Relaxed structures from a DFT study of B on Si's site at the C core of the 30° Shockley partial in SiC (F-43m)

They can include metastable forms and reference structures, such as a clean host or a free molecule. Learned potentials proposed many of the starting structures, and made any amorphous part.

The defect in the dipole's cell (BC288Si287, net moment 1 μB), relaxed in r2SCAN:
576
Lattice="16.4965 -15.1155 0.7512 15.6266 15.1155 -0.6638 0 0 12.3218" pbc="T T T"
C 9.608 7.227 -0.272
Si 20.347 5.365 -0.165
C 20.337 7.241 -0.171
Si 11.405 7.85 -0.19
Si 22.119 7.911 -0.228
C 11.423 9.748 -0.171
C 16.856 2.199 -0.051
Si 13.268 2.82 -0.089
Si 18.617 2.838 -0.075
C 13.222 4.708 -0.141
C 18.578 4.72 -0.121
Si 15.003 5.337 -0.121
C 14.988 7.224 -0.133
Si 16.771 7.852 -0.128
C 16.776 9.737 -0.105
Si 13.223 10.369 -0.111
Si 18.562 10.36 -0.124
C 18.57 12.246 -0.073
Si 11.659 0.286 0.043
Si 16.935 0.313 0.037
C 13.267 12.263 -0.042
Si 15.071 12.897 -0.022
C 9.969 -0.383 0.116
Si 9.951 -2.295 0.232
Si 20.635 -2.192 0.185
C 22.52 -5.334 0.32
C 24.322 -2.76 0.338
B 8.258 -4.79 0.38
Si 24.314 -4.689 0.389
C 8.262 -3.121 0.362
C 6.574 -5.351 0.451
Si 4.715 -2.244 0.547
Si 26.153 -2.189 0.638
C 4.738 -0.344 0.657
Si 3.053 0.314 0.742
C 31.681 -0.322 0.84
C 26.312 -0.29 0.923
Si 29.933 0.321 0.888
C 3.238 2.207 0.912
Si 5.063 2.809 0.974
Si 26.54 2.912 1.128
C 5.099 4.707 1.058
C 26.545 4.773 1.164
Si 6.904 5.312 1.19
Si 8.708 7.866 1.242
C 7.377 -0.531 1.257
C 8.784 2.136 1.317
C 24.765 2.339 1.264
C 10.524 4.698 1.329
Si 22.994 5.403 1.286
C 22.985 7.258 1.295
Si 24.757 0.531 1.449
Si 10.563 2.801 1.385
Si 21.264 2.859 1.405
C 15.904 4.711 1.428
C 21.237 4.734 1.368
Si 12.313 5.331 1.382
Si 17.679 5.344 1.417
C 12.304 7.224 1.364
C 17.662 7.225 1.407
Si 14.094 7.85 1.404
Si 19.441 7.858 1.375
C 14.107 9.742 1.429
C 19.447 9.733 1.392
Si 15.898 10.368 1.444
C 23.133 -0.298 1.543
C 14.18 2.195 1.475
C 19.517 2.207 1.471
Si 15.949 2.827 1.476
C 15.934 12.259 1.506
Si 17.726 12.891 1.493
C 12.524 -0.327 1.621
C 17.85 -0.317 1.59
Si 9 0.252 1.569
Si 14.276 0.308 1.585
Si 19.6 0.325 1.561
C 14.402 -12.9 1.687
Si 16.189 -12.27 1.668
C 16.231 -10.38 1.729
Si 18.019 -9.755 1.741
Si 16.215 -4.719 1.739
C 16.174 -2.833 1.69
Si 12.598 -2.214 1.704
Si 17.941 -2.203 1.687
Si 12.692 -9.726 1.775
C 12.689 -7.852 1.795
C 18.032 -7.863 1.765
Si 14.461 -7.227 1.764
Si 19.819 -7.241 1.801
C 9.065 -5.335 1.808
C 14.443 -5.345 1.752
C 19.812 -5.346 1.783
Si 10.838 -4.736 1.794
Si 21.598 -4.716 1.832
C 10.852 -2.853 1.78
C 21.565 -2.819 1.77
Si 7.374 -2.35 1.815
Si 23.346 -2.174 1.802
C 23.415 -7.889 1.92
Si 9.121 -7.195 1.872
C 25.219 -5.333 1.965
Si 5.617 -4.768 1.979
C 5.591 -2.896 2.038
Si 27.026 -4.732 2.108
Si 5.807 0.253 2.111
C 27.062 -2.832 2.18
Si 28.884 -2.218 2.256
C 2.189 -0.327 2.274
Si 0.446 0.315 2.322
C 29.019 -0.32 2.406
Si 27.299 0.345 2.485
C 5.992 2.144 2.504
C 27.381 2.234 2.639
Si 25.658 5.407 2.722
Si 7.818 2.736 2.78
Si 23.877 2.953 2.825
C 7.814 4.66 2.767
C 23.879 4.796 2.814
Si 9.607 5.315 2.842
C 9.608 7.226 2.809
Si 22.098 7.876 2.846
C 22.159 2.232 2.948
C 13.22 4.707 2.94
Si 20.341 5.358 2.914
C 14.989 7.224 2.948
C 20.325 7.232 2.908
Si 11.404 7.851 2.891
C 11.42 9.752 2.91
Si 18.572 10.366 2.949
C 11.483 2.182 2.968
C 16.856 2.198 3.028
Si 13.264 2.817 2.993
Si 18.615 2.836 3.004
C 18.574 4.717 2.958
Si 15.003 5.336 2.96
Si 16.773 7.853 2.951
C 16.783 9.741 2.973
Si 13.219 10.37 2.971
C 13.258 12.265 3.04
C 18.602 12.258 3.005
C 15.192 -0.321 3.13
C 20.495 -0.309 3.13
Si 11.582 0.298 3.134
Si 16.942 0.312 3.114
Si 22.218 0.352 3.062
Si 15.061 12.896 3.059
C 17.059 -12.904 3.198
Si 13.537 -12.256 3.247
Si 18.859 -12.278 3.21
C 13.508 -2.84 3.244
Si 15.266 -2.207 3.217
C 9.791 -0.346 3.218
C 13.566 -10.371 3.3
C 18.905 -10.385 3.282
Si 20.703 -9.768 3.338
Si 15.347 -9.745 3.278
C 15.353 -7.859 3.3
Si 11.792 -7.225 3.343
Si 17.134 -7.234 3.301
C 11.768 -5.353 3.328
C 17.119 -5.346 3.288
Si 13.535 -4.722 3.287
Si 18.899 -4.721 3.306
C 18.856 -2.831 3.253
Si 9.939 -2.226 3.31
Si 20.629 -2.197 3.271
C 20.721 -7.868 3.356
C 10.021 -7.849 3.395
Si 22.515 -7.246 3.433
C 22.52 -5.333 3.401
Si 8.223 -4.738 3.405
C 24.326 -2.758 3.418
C 6.457 -5.373 3.532
Si 24.315 -4.691 3.47
C 8.178 -2.82 3.45
Si 4.776 -2.25 3.618
Si 26.167 -2.2 3.717
C 4.947 -0.353 3.714
Si 3.151 0.299 3.803
C 31.65 -0.322 3.924
C 26.373 -0.309 4
Si 29.907 0.323 3.977
C 3.261 2.196 3.985
Si 5.076 2.802 4.045
Si 24.752 0.531 4.1
C 5.105 4.704 4.13
Si 26.542 2.917 4.213
C 26.544 4.778 4.244
C 24.776 2.336 4.341
Si 6.907 5.312 4.267
Si 8.708 7.867 4.322
C 8.752 2.124 4.418
C 10.518 4.691 4.412
C 21.233 4.732 4.448
Si 22.99 5.399 4.373
C 12.303 7.223 4.444
C 22.982 7.257 4.373
Si 10.551 2.792 4.473
Si 21.258 2.857 4.493
C 15.904 4.711 4.508
Si 12.311 5.328 4.463
Si 17.677 5.341 4.498
C 17.658 7.223 4.488
Si 14.094 7.849 4.484
Si 19.435 7.852 4.459
C 14.108 9.741 4.507
C 19.431 9.728 4.482
Si 15.899 10.368 4.522
C 23.19 -0.277 4.624
Si 14.281 0.308 4.647
Si 19.585 0.323 4.65
C 14.183 2.195 4.553
C 19.51 2.206 4.551
Si 15.951 2.826 4.555
C 15.936 12.259 4.579
Si 17.728 12.893 4.564
Si 16.183 -12.268 4.749
C 12.533 -0.328 4.668
C 17.838 -0.318 4.672
C 14.393 -12.899 4.769
C 16.227 -10.379 4.81
Si 18.016 -9.752 4.822
C 18.03 -7.861 4.846
Si 14.46 -7.227 4.845
C 14.438 -5.345 4.832
Si 16.212 -4.72 4.82
C 10.854 -2.857 4.835
C 16.17 -2.834 4.773
Si 12.605 -2.214 4.773
Si 17.936 -2.204 4.77
Si 8.929 0.255 4.823
Si 12.691 -9.725 4.857
C 12.686 -7.85 4.876
Si 9.134 -7.239 4.95
Si 19.819 -7.239 4.882
C 9.12 -5.379 4.94
C 19.813 -5.343 4.864
Si 10.88 -4.737 4.876
Si 21.601 -4.711 4.914
C 21.572 -2.811 4.85
Si 23.359 -2.159 4.887
C 23.416 -7.889 4.999
C 25.218 -5.333 5.047
Si 5.581 -4.77 5.094
C 5.578 -2.903 5.149
Si 7.341 -2.303 5.096
Si 27.023 -4.729 5.193
C 27.055 -2.826 5.27
Si 28.876 -2.211 5.342
C 2.2 -0.325 5.318
Si 0.451 0.315 5.377
Si 5.723 0.284 5.365
C 28.988 -0.312 5.5
Si 27.245 0.355 5.597
C 5.957 2.175 5.603
C 7.342 -0.494 5.681
C 27.371 2.24 5.725
C 7.808 4.67 5.849
Si 25.654 5.401 5.811
Si 7.798 2.754 5.872
Si 23.881 2.921 5.906
C 23.878 4.781 5.889
Si 9.605 5.318 5.923
C 9.608 7.228 5.889
Si 22.094 7.864 5.932
C 11.5 2.185 6.047
C 22.155 2.227 6.023
C 13.223 4.71 6.02
C 18.572 4.714 6.04
Si 15.004 5.337 6.041
Si 20.339 5.353 5.998
C 14.988 7.224 6.028
C 20.322 7.227 5.989
Si 11.405 7.852 5.971
Si 16.77 7.851 6.033
C 11.423 9.751 5.989
Si 13.223 10.371 6.049
Si 18.555 10.361 6.037
Si 22.24 0.35 6.13
C 16.853 2.197 6.11
Si 13.272 2.824 6.072
Si 18.614 2.833 6.087
C 16.774 9.737 6.055
C 18.57 12.246 6.087
C 13.266 12.265 6.116
Si 15.07 12.897 6.137
C 15.175 -0.32 6.214
C 20.498 -0.305 6.193
Si 11.667 0.297 6.204
Si 16.933 0.311 6.197
C 17.062 -12.904 6.271
Si 13.529 -12.257 6.331
Si 18.862 -12.278 6.285
C 13.499 -2.835 6.327
C 18.855 -2.832 6.331
Si 15.261 -2.206 6.299
Si 20.627 -2.191 6.347
C 9.975 -0.364 6.277
C 13.564 -10.372 6.382
C 18.906 -10.386 6.357
Si 20.704 -9.772 6.415
Si 15.345 -9.745 6.36
C 15.352 -7.859 6.381
C 20.721 -7.871 6.435
Si 11.792 -7.224 6.429
Si 17.132 -7.234 6.382
C 11.771 -5.348 6.421
C 17.117 -5.346 6.369
Si 13.539 -4.719 6.374
Si 18.898 -4.721 6.386
Si 9.987 -2.256 6.391
C 10.018 -7.847 6.489
Si 22.515 -7.247 6.512
C 22.519 -5.335 6.482
Si 8.254 -4.815 6.526
C 8.273 -2.995 6.521
C 24.319 -2.762 6.5
C 6.464 -5.392 6.612
Si 24.313 -4.689 6.552
Si 4.711 -2.239 6.707
Si 26.147 -2.175 6.808
C 4.735 -0.34 6.817
Si 3.05 0.315 6.902
C 31.676 -0.321 6.996
Si 29.925 0.322 7.048
C 26.295 -0.281 7.098
C 3.237 2.209 7.072
Si 5.06 2.815 7.135
C 5.098 4.711 7.219
Si 26.52 2.91 7.298
C 26.54 4.776 7.331
C 7.369 -0.506 7.42
C 24.75 2.351 7.419
Si 6.904 5.314 7.352
Si 8.708 7.868 7.403
C 8.786 2.143 7.479
Si 10.565 2.805 7.547
C 10.525 4.7 7.49
C 21.235 4.73 7.529
Si 12.314 5.332 7.543
Si 22.992 5.397 7.452
C 12.305 7.226 7.525
C 22.983 7.257 7.456
Si 19.436 7.853 7.542
C 14.181 2.195 7.636
C 19.515 2.205 7.633
Si 15.95 2.826 7.638
Si 21.265 2.853 7.571
C 15.904 4.711 7.59
Si 17.678 5.342 7.58
C 17.659 7.224 7.569
Si 14.095 7.851 7.565
C 14.108 9.743 7.59
C 19.434 9.731 7.56
Si 15.899 10.369 7.607
C 23.089 -0.309 7.666
Si 9.001 0.263 7.734
Si 14.278 0.308 7.747
Si 19.595 0.322 7.723
Si 24.725 0.534 7.749
C 15.934 12.26 7.665
Si 17.725 12.892 7.655
C 14.398 -12.9 7.847
Si 16.186 -12.27 7.828
Si 17.938 -2.204 7.849
C 12.526 -0.326 7.782
C 17.845 -0.319 7.751
C 16.229 -10.381 7.889
Si 18.017 -9.755 7.902
Si 12.688 -9.727 7.939
C 18.03 -7.864 7.925
Si 14.459 -7.227 7.926
C 14.439 -5.345 7.916
C 19.809 -5.348 7.944
Si 16.213 -4.72 7.901
C 10.854 -2.853 7.943
C 16.171 -2.834 7.852
C 21.556 -2.824 7.93
Si 12.605 -2.212 7.869
C 12.686 -7.851 7.958
Si 19.818 -7.242 7.962
Si 10.88 -4.734 7.983
Si 21.595 -4.716 7.993
Si 7.362 -2.31 8.007
Si 23.331 -2.163 7.953
C 23.415 -7.888 8.081
Si 9.134 -7.236 8.063
C 9.12 -5.375 8.081
C 25.22 -5.332 8.126
Si 5.584 -4.765 8.174
C 5.59 -2.894 8.197
Si 27.026 -4.728 8.269
C 27.064 -2.831 8.341
Si 5.8 0.267 8.274
Si 28.885 -2.215 8.417
C 2.188 -0.327 8.434
Si 0.444 0.315 8.482
C 29.027 -0.319 8.566
Si 27.299 0.332 8.653
C 5.989 2.15 8.665
C 27.377 2.23 8.801
Si 7.817 2.737 8.943
C 7.813 4.661 8.928
Si 25.656 5.408 8.898
Si 23.888 2.959 8.99
C 23.876 4.805 8.979
Si 9.607 5.315 9.003
C 9.608 7.227 8.97
Si 22.099 7.875 9.019
C 11.483 2.182 9.129
C 22.165 2.227 9.109
C 13.22 4.707 9.101
C 18.575 4.716 9.12
Si 15.003 5.336 9.122
Si 20.343 5.357 9.078
C 14.989 7.225 9.109
C 20.326 7.232 9.07
Si 11.404 7.852 9.051
Si 16.774 7.853 9.115
C 16.784 9.742 9.138
C 11.421 9.751 9.07
Si 13.22 10.37 9.132
Si 18.574 10.367 9.124
Si 22.221 0.338 9.215
C 16.857 2.198 9.19
Si 13.264 2.817 9.154
Si 18.617 2.835 9.167
C 13.26 12.265 9.201
C 18.602 12.258 9.166
Si 15.062 12.897 9.22
C 15.193 -0.321 9.294
C 20.489 -0.31 9.29
Si 11.582 0.297 9.297
Si 16.944 0.312 9.277
C 17.058 -12.904 9.357
Si 13.53 -12.258 9.408
Si 18.858 -12.277 9.371
C 18.905 -10.385 9.443
Si 15.346 -9.745 9.439
C 17.119 -5.346 9.45
C 13.509 -2.84 9.409
C 18.854 -2.832 9.414
Si 15.267 -2.207 9.38
Si 20.626 -2.196 9.43
C 9.791 -0.347 9.377
C 13.566 -10.372 9.461
Si 20.702 -9.768 9.5
C 15.353 -7.859 9.462
C 20.721 -7.867 9.517
Si 11.793 -7.225 9.514
Si 17.133 -7.234 9.462
C 11.772 -5.353 9.512
Si 13.538 -4.722 9.46
Si 18.898 -4.721 9.467
Si 9.94 -2.227 9.481
C 10.023 -7.848 9.582
Si 22.516 -7.244 9.593
C 22.521 -5.331 9.561
Si 24.317 -4.682 9.629
C 8.178 -2.82 9.615
C 24.33 -2.749 9.574
C 6.457 -5.373 9.696
Si 8.223 -4.738 9.663
Si 4.776 -2.249 9.787
Si 26.179 -2.187 9.883
C 4.947 -0.353 9.873
Si 3.151 0.299 9.965
C 31.656 -0.322 10.085
Si 29.913 0.321 10.138
Si 24.777 0.533 10.125
C 3.261 2.196 10.146
C 26.42 -0.315 10.194
Si 5.076 2.801 10.209
C 5.105 4.704 10.293
Si 26.54 2.915 10.377
C 26.55 4.777 10.41
Si 6.907 5.312 10.428
C 24.784 2.345 10.506
Si 22.993 5.407 10.538
C 22.984 7.261 10.539
Si 8.708 7.868 10.482
C 8.75 2.118 10.578
Si 10.549 2.788 10.634
C 10.517 4.689 10.573
C 21.237 4.734 10.61
Si 12.31 5.326 10.624
C 12.302 7.221 10.605
C 17.662 7.225 10.65
Si 14.094 7.849 10.645
Si 19.442 7.857 10.626
C 19.447 9.731 10.65
C 14.183 2.194 10.714
C 19.516 2.207 10.714
Si 15.951 2.826 10.717
Si 21.266 2.858 10.65
C 15.905 4.711 10.67
Si 17.68 5.344 10.66
C 14.108 9.741 10.669
Si 15.899 10.368 10.685
C 15.936 12.26 10.741
Si 17.729 12.893 10.727
C 12.532 -0.33 10.83
C 17.844 -0.317 10.838
C 23.205 -0.271 10.777
Si 14.28 0.307 10.809
Si 19.593 0.324 10.811
C 14.395 -12.9 10.928
Si 16.183 -12.268 10.909
C 16.172 -2.833 10.935
Si 12.599 -2.218 10.938
Si 17.938 -2.203 10.932
C 16.229 -10.379 10.97
Si 18.017 -9.752 10.983
Si 12.693 -9.724 11.019
C 12.691 -7.85 11.04
C 18.031 -7.861 11.006
Si 14.462 -7.226 11.008
Si 19.82 -7.238 11.043
C 14.444 -5.345 10.997
C 19.815 -5.342 11.024
Si 16.215 -4.719 10.983
C 10.853 -2.86 10.999
C 21.575 -2.81 11.009
Si 23.362 -2.145 11.038
Si 8.926 0.243 10.987
Si 9.121 -7.195 11.143
Si 10.842 -4.74 11.065
Si 21.602 -4.708 11.072
C 23.416 -7.889 11.16
C 9.073 -5.34 11.213
C 25.219 -5.331 11.207
Si 5.618 -4.773 11.29
C 5.576 -2.904 11.309
Si 7.353 -2.345 11.289
Si 27.025 -4.732 11.354
C 27.062 -2.835 11.433
Si 28.882 -2.212 11.504
C 2.202 -0.325 11.48
Si 0.453 0.315 11.54
Si 5.73 0.271 11.528
C 29.011 -0.315 11.669
Si 27.271 0.345 11.738
C 7.346 -0.519 11.844
C 5.96 2.166 11.763
C 27.382 2.234 11.886
Si 7.799 2.749 12.033
C 7.808 4.667 12.01
Si 25.656 5.408 11.969
Si 23.894 2.922 12.051
C 23.884 4.781 12.055
Si 9.604 5.316 12.084
C 11.497 2.178 12.207
C 22.166 2.233 12.187
Si 22.263 0.36 12.276
C 17.063 -12.904 12.432
Si 18.863 -12.279 12.446
C 15.177 -0.319 12.376
C 20.52 -0.304 12.363
Si 13.535 -12.258 12.491
C 13.568 -10.373 12.543
C 18.907 -10.386 12.518
Si 15.348 -9.745 12.521
C 15.355 -7.859 12.542
Si 17.135 -7.233 12.543
C 17.122 -5.345 12.53
Si 13.536 -4.719 12.535
Si 18.901 -4.719 12.547
C 13.5 -2.835 12.489
C 18.861 -2.829 12.493
Si 15.26 -2.205 12.46
Si 20.705 -9.773 12.577
C 20.722 -7.871 12.596
Si 11.79 -7.221 12.59
C 11.774 -5.348 12.583
C 10.022 -7.847 12.651
Si 22.515 -7.247 12.673
